First-principles data

Nd3WO6(BO3) (P63, no. 173) by r2SCAN meta-GGA => r2SCAN electronic dielectric constant 4.15
BiMg2O2(PO4) (Cmcm, no. 63), (130)-oriented surface by r2SCAN meta-GGA => IP 5.5 eV
BaMg2 (P63/mmc), (10-12) surface by r²SCAN+rVV10 => E_surf 0.7 J m-2
antiferrodistortive SrTiO3 by HSE06 hybrid DFT => formation enthalpy -3.3 eV per atom [experiment: SrTiO3 (Pm-3m): formation enthalpy -1680.7 kJ/mol (298 K)]